Calculated properties

Within r²SCAN, Zr2CS MAX phase [P6_3/mmc] is found to have a shear modulus of 120 GPa and a Young's modulus of 293 GPa.